Q: What does HSE06 + a hydrogenic model with r2SCAN's band mass give for the Co interstitial (Coᵢ) in tetragonal TiPbO₃ (No. 99) (remark: a lower state may be missing; less sure for a partly filled d or f shell; the host's gap is unsure; this method missed its lab check)?
A: The donor level (1+/0) above Ev is 3.14 eV and the donor ionization energy (1+/0) is 0.01 eV.

Task: estimate the r2SCAN+rVV10+SOC result for substitutional Pb on the W site in freestanding 2H-WS₂ monolayer (remark: such values missed their lab check).
Answer: double acceptor level (1−/2−) above Ev 1.79 eV, double acceptor level (1−/2−) below Ec -0.08 eV and vacuum-referenced (-1/-2) charge transition level -3.93 eV